cubic Co7Nb in Fm-3m, neutral Co vacancy (next to 12 Co), 32-atom cell
functional: PBEsol+DMFT
largest long-lived d-shell local moment in the paramagnetic state: 0.639 Bohr magnetons
largest unscreened (instantaneous) d-shell local moment: 1.733 Bohr magnetons

trigonal CoMg2Li9O3 in P-3m1
functional: r2SCAN-L
total magnetic moment per atom: 0.05 μB/atom

trigonal InAgAu2Co in P3m1, Ru on the Co site, 1 in 6
functional: r²SCAN
N(E) within ~0.4 eV of EF: 0.435 states/eV per atom
spin polarization near EF: -20.84 %
maximum spin magnetic moment on a single atom: 1.995 Bohr magnetons

monoclinic ordered Sn4BiAs0.5P1.5 in Pm
functional: r²SCAN
atomic volume: 26.2 Å³ per atom